First-principles data

compound; symmetry; case; theory; remark; result
reaction of [WO₂(C₂HO₄)(C₂O₄)(OH)]²⁻ with C₂H₂O₄ in water to give [WO(C₂O₄)₃]²⁻ plus 2 H₂O; -; ligand, in any protonation state: oxalate; LC-ωPBE-D3(BJ)/SMD//B3LYP-D4 with no outer waters; not checked against measurements, and ωB97M-V/SMD's mean absolute error on binding constants is 9.3 log units; logarithm of the equilibrium constant (log_10 K) at 25 °C 1.3
Hf single atom on a free-standing 1H-WSe₂ monolayer with a single O-for-Se substitution in the top Se layer; -; -; rev-vdW-DF2 on r2SCAN+rVV10 geometries; "the same calculation in r2SCAN+rVV10 missed its lab check; a lower state that displaces an atom of the sheet isn't counted"; "depth of the deepest binding site below the free-atom energy (positive if bound) 3.61 eV; energy of the lowest-energy site referenced to the adatom on the pristine sheet -1.97 eV"
subsurface interstitial N under the Nb(110) surface; -; 1.6 N atoms/nm², most stable site 2.15 to 4.3 Å deep; rev-vdW-DF2; -; "frequency ν of the softest of the three localized N modes with the host held fixed 459 cm^-1; vibrational wavenumber of N in the frozen host (intermediate mode of three) 472 cm^-1; ν_max(N) (highest of 3 modes, fixed host) 701 cm^-1"
amorphous In-Ga-Zn oxide (In:Ga:Zn = 3:2:1); -; "O atom (bonded to 2 In and 1 Ga; 2.85 Å from the defect) at interstitial H (charge +1; as a hydroxyl; nearest metals Ga at 2.5 Å, In at 2.6 Å, In at 2.7 Å, In at 2.8 Å and In at 2.8 Å)"; HSE06 on r2SCAN geometries; "such values missed their lab check; a learned potential made the glass"; ¹⁷O NMR quadrupolar coupling parameter C_Q -2.76 MHz
amorphous SiO₂ with a free OH coverage of 1.4 per nm²; -; reaction Si(dmae)2* + Hdmae(g) → Si(dmae)3* + H* (on O) (dmae = 2-dimethylaminoethoxide) at a top Si atom (originally bonded to 4 O), 1.45 nm² cell; r2SCAN+rVV10; "not checked against measurements; a state is an ion pair, not a neutral adsorbed molecule; a state may be metastable; another Si also takes a fifth neighbour, which the equation doesn't show; crowded by its periodic images; one patch of a glass that a learned potential made; the site is in a strained three-membered ring; the surface is metastable, as it has a lower form"; reaction energy of the ligand's uptake -0.92 eV
a shorted capacitor of polar (Pca21) Hf0.5Zr0.5O2 (111) between Pt(111) electrodes; -; 6 cation planes thick, ordered alloy, fcc Pt strained to fit the film, abrupt single-domain model, polarization counted from cubic fluorite, with 1/2 O added for each outermost cation at its top interface, polarized away from the top interface, planes counted from the interface that the polarization points away from; r2SCAN+rVV10; "not checked against measurements; an electrode reconstructed"; "cation–anion polar displacement along the film normal in cation plane 1 0.11 Å; cation–anion polar displacement along the film normal in cation plane 2 0.13 Å; cation–anion polar displacement along the film normal in cation plane 3 0.13 Å; cation–anion polar displacement along the film normal in cation plane 4 0.14 Å; cation–anion polar displacement along the film normal in cation plane 5 0.13 Å; cation–anion polar displacement along the film normal in cation plane 6 0.19 Å"
cobalt monosilicide; P2₁3; Pᵢ migration, at rest P takes a site of Si and pushes that atom out; RPBE on rescaled r2SCAN geometries; "not checked against measurements; the barrier for three-dimensional diffusion is at rougher settings; one hop wasn't confirmed by a DFT saddle, so a barrier may be higher; reaching this path from the most stable site may cost more"; "migration barrier for 3D diffusion without ZPE correction 0.68 eV; migration energy Em for three-dimensional diffusion including r2SCAN ZPE 0.67 eV"
one H atom on a suspended h-BN monolayer with a V_B whose 3 rim atoms are O-substituted; -; -; rev-vdW-DF2 on r2SCAN+rVV10 geometries; barely checked against measurements; "energy released on binding the free atom at its most stable site 0.08 eV; energy relative to ½ H₂, at its deepest site 2.35 eV; deepest-site energy referenced to an adatom on the defect-free sheet 0.00 eV"
initially bare Cu(111), then modified (added F: 9.1 per nm²); -; recoil ejection of Cu from the surface, kick along the outward normal to the Cu atom, which has 9 Cu-Cu and 2 Cu-F bonds to the surface and lies 1.33 Å below the highest atom, 0.66 nm² cell at 0 K; r²SCAN; -; "mean length of its Cu-Cu bonds to the surface before the kick 2.55 Å; mean Cu-F bond length between it and the substrate before the kick 2.12 Å; pre-kick Bader charge of the kicked Cu 0.37 e; avg. Bader charge (bonded Cu neighbors, pre-kick) 0.20 e; avg. Bader charge (bonded F neighbors, pre-kick) -0.67 e"
bare Cr2O3(01-12); -; top Cr atom (originally bonded to 5 O) carrying 2 HCOO (the surface has 2 H on its O atoms), 1.32 nm² cell; r2SCAN+rVV10; a state may be metastable; "Bader charge q of the chromium atom 1.84 e; total Bader charge of the ligands -1.40 e; outward displacement of the Cr atom 0.09 Å; smallest bond length linking the chromium atom to the surface 1.92 Å; no. of Cr-surface bonds left 4"
clean InN(0001) 2x2, In adatom model; -; neutral P atom on N's site, 1.30 nm² cell; r2SCAN+rVV10; includes a rearrangement of the surface; QTAIM charge of the P atom in the fourth atomic layer -1.15 e
low-density non-crystalline InGaZnO₄ (mass density 5.53 g/cm³); -; "In atom (bonded to 6 O; 3.33 Å from the defect) at two interstitial H from a split H2 (charge 0; as one H on metal and a hydroxyl; the metals nearest to either H are Zn at 1.6 Å, Ga at 2.4 Å, Zn at 2.5 Å, Ga at 2.6 Å and Zn at 2.7 Å)"; r²SCAN; "not checked against measurements; a learned potential made the glass; with the core hole its sign may differ"; "initial-state In 1s core-level binding energy shift relative to the In average in the defect-free film 0.23 eV; In 1s binding energy shift without final-state effects, relative to the same atom in the absence of the defect 0.04 eV"
carbon; Fd3̄m; N–Be complex (N_C–Be_C), charge 0, spin 1/2, about Cs symmetry, nucleus: Be with 1 N at 1.62 Å and 3 C at 1.64 to 1.77 Å, part of the defect, 1.77 Å from the atom with the most spin; DD-PBE0 on HSE06 geometries; -; "isotropic hyperfine coupling constant for ⁹Be 2.33 MHz; axial component b of the beryllium-9 hyperfine tensor (A∥ = A_iso + 2b) -3.76 MHz; e²qQ/h (⁹Be) -1.45 MHz; integrated spin magnetization in the atom's Voronoi volume 0.115 electrons"
amorphous multicomponent oxide with In, Ga and Zn cations in a mole ratio of 5:1:6; -; O atom (bonded to 2 In and 2 Zn at 1.92 to 2.16 Å), defect-free, quenched sample 7; r²SCAN; "such values missed their lab check; a learned potential made the glass"; "¹⁷O NMR quadrupolar coupling parameter C_Q 2.46 MHz; EFG asymmetry parameter η 0.35"
gas-phase dissociation Mn(OH)(hfac)⁺ → Mn(hfac)⁺ + OH; -; hfac: hexafluoroacetylacetonato; ωB97M-V//ωB97X-D3(BJ); not checked against measurements; dissociation energy (T = 0 K) 2.66 eV
4H-silicon carbide; P6₃mc; H interstitial next to a vanadium atom occupying a Si lattice site, on the hexagonal site of Si, net spin 2 μB at charge 0 and 1 μB at charge -1, in a metastable form at charge 0; r²SCAN; "a lower electronic state was found; one vibration describes it poorly; from an extrapolated curve; such values missed their lab check"; Huang–Rhys factor for lattice relaxation after the charge-state change 0 → -1, evaluated in charge state -1 16
Ba-doped antipolar orthorhombic Pbca Hf₀.₅Zr₀.₅O₂ with 6.25% Ba on the cation sites and 3.12% charge-compensating O vacancies on the O sites; -; clamped to the polar phase's (001) plane at 0% biaxial strain, in its own lowest orientation, one quasi-random Hf15Zr15Ba2O62 cell; HSE06 on r2SCAN+rVV10 geometries; not checked against measurements; "HOMO energy relative to the polar Pca2_1 film, anion-aligned -0.12 eV; lowest unoccupied level relative to that of the polar Pca21 film, aligned at the anions 0.06 eV"
CH₃CH(CH₃)OH(ad) → CH₃CH(CH₂)OH(ad) + H(ad) on Cp/Ir(111) (Cp precoverage 1.9 × 10¹⁴ cm⁻²); -; 1.61 nm² cell; RPBE//rev-vdW-DF2; "the layer has a lower arrangement that the search missed; the reactant is unbound in this method, so this means little"; activation energy from the adsorbed reactant 1.15 eV
gallium(III) nitride; P6₃mc; Co_Ga at the perfect basal screw dislocation, Burgers vector 1/3⟨11-20⟩, line along ⟨11-20⟩, core structure: shuffle set, in the middle of a six-membered ring, one defect per 12.7 Å of line; r²SCAN; -; "nearest-neighbor distance of Co in bulk, q = -1 2.01 Å; net charge on the cobalt atom from Löwdin population analysis, for the bulk defect with total charge -1 1.22 e; local magnetic moment of Co in the bulk host, charge state -1 (Hirshfeld partitioning) 2.50 μB"
Mn on Ti sites of the (131) twin boundary in the C54 polymorph of TiSi₂; -; 1.37 solute atoms per nm², with a the shortest axis and c the longest; RPBE; not checked against measurements; segregation energy at the most favourable site relative to the corresponding bulk TiSi₂ site, negative if bound -0.33 eV
gas-phase protolysis MoH2Cp2 + H2O2 → MoH(OOH)Cp2 + H2; -; -; r2SCAN-D4//ωB97X-D3(BJ); the same calculation in ωB97M-V missed its lab check on activation energies; ΔH‡(298 K) relative to separated reactants on the singlet surface 166.3 kJ mol⁻¹
reaction HCOOH* → HCOO* + H* on Ru(0001) precovered with 2.9 TMM per nm²; -; 1.02 nm² cell, tmm: trimethylenemethane; rev-vdW-DF2; "this method missed its lab check on clean surfaces' barriers; the barrier may be too high, as the path starts above the reactants' lowest state"; "activation energy from the adsorbed reactant 0.44 eV; reverse barrier height, Eb,rev, from products at infinite separation on the surface 1.39 eV; change in transition-state energy from the clean surface, with both energies relative to the gas 0.45 eV"
amorphous gallium zinc oxide (1:1 Ga:Zn) with one O replaced by N; -; at an O site originally bonded to Ga at 1.85 Å, Ga at 1.89 Å, Zn at 1.97 Å, Fermi level at the conduction band minimum, against ½N2 and ½O2; HSE; "a learned potential made the glass; not checked against measurements, and a related check on crystals missed; a single hole may be bound too weakly; one site in one model"; formation energy at charge 0 4.65 eV
a Ga dangling bond (backed by three N) near the interface of HfO2 on GaN(0001); -; 0.7 Å into the GaN from interface 1, the Ga face, (0001), of GaN against HfO2, total charge 0, reaction: Ga-H + H′2 → Ga-H′ + HH′; r2SCAN + harmonic transition-state theory; "one path at one site in one model; only H's modes are counted; no tunnelling; not checked against measurements"; "hydrogen/deuterium rate ratio of the forward reaction at 125 °C 2.2; hydrogen/deuterium rate ratio of the forward reaction at 400 °C 2.0; reverse H/D kinetic isotope effect at 125 °C 2.2; reverse H/D kinetic isotope effect at 400 °C 2.0"